CaZn$_3$O$_4$ (space group Pmn2$_1$) by HSE06 hybrid DFT → total magnetic moment per atom 0.0 μB per atom
MgZnAlO2(BO3) (space group Pbam), (201) surface by r2SCAN meta-GGA (remark: may be polar) → surface energy γ 1.4 J m⁻²